Computed values

Crystal	Case	Method	Remark	⟨d<sub>NN</sub>⟩ around C [Å]	off-site displacement of the carbon atom [Å]	Mean nearest-neighbour distance at the substitution site in the pristine host [Å]
carbon-doped germanium (Fd-3m) with a substitutional dopant concentration of 3.4×10²⁰ cm⁻³ (0.781 at.%)	neutral dopants in a periodic supercell, lattice constants fixed at the undoped r2SCAN values, -43m site symmetry	r²SCAN	not checked against measurements	2.121	0.00	2.458